Simulation summary

At the r2SCAN+rVV10 with HSE06 band edges level, a hexagonal Al₅C₃N (0001)/hexagonal K₃As (0001) heterostructure shows a band offset VBM(film) − VBM(substrate) of -1.90 eV and a band offset CBM(film) − CBM(substrate) of -0.324 eV.

According to r2SCAN+rVV10 with HSE06 band edges, a cubic AgCl (100)/cubic InP (100) heterostructure has a band offset VBM(film) − VBM(substrate) of -0.550 eV and a band offset CBM(film) − CBM(substrate) of 0.427 eV.

According to r2SCAN+rVV10 with HSE06 band edges, a cubic TbNiSb (100)/cubic MnO (100) heterostructure (remark: 4f levels left out) has a band offset VBM(film) − VBM(substrate) of 1.55 eV and a band offset CBM(film) − CBM(substrate) of -1.02 eV.

According to r2SCAN+rVV10 with HSE06 band edges, an α-GaGeTe (0001)/hexagonal MoTe₂ (0001) heterostructure has a band offset VBM(film) − VBM(substrate) of 0.442 eV and a band offset CBM(film) − CBM(substrate) of 0.0376 eV.